{"compound": "BaLaGa", "space_group": "P4/nmm", "method": "r²SCAN", "reflectance at a wavelength of 450 nm [%]": 63, "reflectance at a wavelength of 550 nm [%]": 51, "reflectance at a wavelength of 633 nm [%]": 50, "reflectance at a wavelength of 650 nm [%]": 51}
{"compound": "Ca2FeTaO6", "space_group": "P21/m", "method": "HSE", "calculated direct band gap [eV]": 3.51, "calculated Eg (with SOC) [eV]": 3.43}
{"compound": "triclinic TlIrH2Cl8", "space_group": "P-1", "method": "r2SCAN+rVV10", "mean energy of the filled hydrogen 1s states measured from the valence band edge [eV]": -6.37, "number of 3p electrons per chlorine atom in filled states": 5.3, "mean energy of the filled chlorine 3p states measured from the valence band edge [eV]": -3.19}
{"compound": "triclinic Cs2SiO2(OH)2", "space_group": "P-1", "method": "r2SCAN+SOC", "VB spin splitting [meV]": 0.00, "VB spin-splitting coefficient α [eV Å]": 0.00, "energy separation of the spin-split conduction bands [meV]": 0.00, "conduction-band spin-splitting coefficient α [eV Å]": 0.00}
{"compound": "C10H15NO2", "space_group": "P-1", "method": "r2SCAN+rVV10", "minimum C–H interatomic distance [Å]": 1.08, "minimum O–N interatomic distance [Å]": 1.25, "minimum C–N interatomic distance [Å]": 1.31, "C–C nearest-neighbor distance [Å]": 1.34, "minimum C–O interatomic distance [Å]": 1.47}
{"compound": "Zr2TiSi2", "space_group": "P4/mbm", "method": "r²SCAN", "remark": "metallic, and in good metals electrons carry most of the heat", "κe (Wiedemann–Franz, 300 K) [W/mK]": 15, "B/G ratio": 1.41, "longitudinal sound velocity [km/s]": 7.13, "transverse elastic wave velocity vt [km/s]": 4.31, "Debye velocity [km/s]": 4.76, "TD [K]": 543, "theoretical minimum κL [W/mK]": 1.3}
{"compound": "double perovskite La2NiRuO6", "method": "r2SCAN+U", "electron effective mass me* at 7° from the (001) normal [m0]": 1.5, "conduction-band effective mass along b [m0]": 2.1, "electron m* at 7° relative to the a axis [m0]": 4.1}
{"compound": "rhombohedral CoSc7Cl12", "space_group": "R-3", "method": "r²SCAN", "incompressibility [GPa]": 29}
{"compound": "Ni4Pd2Pt3", "space_group": "C2/m", "method": "r²SCAN", "N(EF) [per eV per atom]": 1.12}
{"compound": "tetragonal Ti2VZn", "space_group": "P4/mmm", "method": "r²SCAN", "minimum Ti–V interatomic distance [Å]": 2.73, "minimum Ti–Zn interatomic distance [Å]": 2.73}
{"compound": "tetragonal CaPtAl2Si", "space_group": "I4mm", "method": "r²SCAN", "reflectance at a wavelength of 450 nm [%]": 56, "reflectance at a wavelength of 550 nm [%]": 54, "reflectance at a wavelength of 633 nm [%]": 50, "reflectance at a wavelength of 650 nm [%]": 49}
{"compound": "rhombohedral ScCrAs2", "space_group": "R-3m", "method": "r²SCAN", "Drude plasma energy ħΩ_p [eV]": 2.80, "rms band velocity at the Fermi level [×10⁵ m/s]": 7.17, "ρ·λ [×10⁻¹⁶ Ω m²]": 46.7, "smallest intraband plasma frequency [eV]": 2.77, "ωp,max [eV]": 2.84, "ρ0λ along the best axis [×10⁻¹⁶ Ω m²]": 44.9}